First-principles data

compound; symmetry; case; functional; result
Ag-Sn compound Ag7Sn; P-6m2, no. 187; -; r2SCAN+rVV10; bulk modulus B 105 GPa
Mn-Pd compound Mn3Pd7; C2/m, no. 12; -; r²SCAN; "crystal elongation from the Wulff construction 1.003; equilibrium morphology flatness 1; area fraction of the dominant facet family in the Wulff shape 35 %; ⟨γ⟩_Wulff 1.59 J/m2; 5 nm particle formation energy -0.221 eV per atom; ECS sphericity 0.93"
ZrTiO4; P21212; interstitial Cu; r2SCAN, against HSE06's band edges; "donor level below the CBM 0.44 eV; deepest defect level measured from the nearest band edge 1.93 eV"
scandium titanium nitride (Sc3TiN4); Cmmm, no. 65; -; r2SCAN+rVV10; total magnetic moment per atom 0.00 μ_B/atom